* SrCuInTe₃ [P2₁/m]: r²SCAN+rVV10 Sr a-axis RMS displacement at 298 K 0.125 Å, root-mean-square displacement of strontium atoms along b at 298 K 0.107 Å, root mean square atomic displacement (Sr, ∥ c, 298 K) 0.121 Å, Cu a-axis RMS displacement at 298 K 0.158 Å, root-mean-square displacement of copper atoms along b at 298 K 0.122 Å, root mean square atomic displacement (Cu, ∥ c, 298 K) 0.130 Å